Computed values

We ran r²SCAN on missing O atom near the interface of amorphous La2O3 with amorphous HfO2 (4-coordinated site (all La) in amorphous La2O3, 4.9 Å away from interface 1) (remark: one site in one model; shallow levels aren't counted; the defect moves or rebonds away from this site; a lower structure may be missing) and found that its stable charge with the Fermi level at the VBM of amorphous La2O3 is 2 e and its stable charge with the Fermi level at the CBM of amorphous La2O3 is -1 e.
We ran HISS on missing O atom near the interface of amorphous La2O3 with amorphous SiO2 (at a depth of 0.3 Å in amorphous SiO2 from interface 1, with 2 La and 1 Si nearest neighbors) (remark: one site in one model; shallow levels aren't counted) and found that its stable charge with the Fermi level at the VBM of amorphous La2O3 is 2 e and its stable charge with the Fermi level at the CBM of amorphous La2O3 is 0.00 e.